H-decorated V_N near the interface between Al2SiO5 and GaN(0001), distance from interface 2 0.8 Å, within GaN, (000-1) N-face in contact with Al2SiO5; TASK (remark: one site in one model; the passivant doesn't stay bonded at the defect; includes a wider rearrangement of the stack; its depth differs with its charge; the same calculation in HSE06 missed its lab check); +2/0 CTL relative to the GaN VBM: 1.87 eV
nitrogen vacancy with an added fluorine atom near the interface of Si3N4 deposited on the polar faces of GaN, distance from interface 1 3.9 Å, within GaN, (0001) Ga-face in contact with Si3N4; HSE06 (remark: one site in one model; this method missed its lab check); +2/0 CTL relative to the GaN VBM: 2.53 eV
F-decorated V_N near the interface between Al2O3 and GaN(0001), distance from interface 1 4.1 Å, within GaN, (0001) Ga-face in contact with Al2O3; TASK (remark: one site in one model; the same calculation in HSE06 missed its lab check); +2/0 CTL relative to the GaN VBM: 2.34 eV
SiO2/GaN(1-100) interface with a nearby nitrogen vacancy, 1.7 Å into the GaN from interface 1, site bonded to 4 Ga; HSE06 (remark: one site in one model; one charge is only metastable; the defect moves or rebonds away from this site; includes a wider rearrangement of the stack; this method missed its lab check); +1/-1 CTL relative to the GaN VBM: 3.47 eV; conduction band minimum of GaN minus the (+1/-1) charge transition level: -0.26 eV; +1/-1 trap level above the valence band edge of amorphous SiO2: 4.36 eV; thermodynamic transition level (+1/-1), energy below the conduction band minimum of amorphous SiO2: 3.11 eV